Crystal, Symmetry, System, Method, Result
Rh2Al5, P63/mmc, "Mg substituting for Al (next to 8 Al and 4 Rh), 1 in 20", OFR2, density of states within about 0.4 eV of the Fermi level 0.250 states/eV per atom
BeZnS2, No. 31, "(010) surface, 14.5-Å-thick slab", PET-MAD-S 1.6 (machine-learned potential), surface energy 0.60 J/m2
MgNi2Si2, No. 139, "(100) surface, 9.5-Å-thick slab", HSE12s, work function 4.56 eV
HfNi6Ge6, No. 191, "(10-11) surface, 11.4-Å-thick slab", r2SCAN, surface energy 1.33 J/m2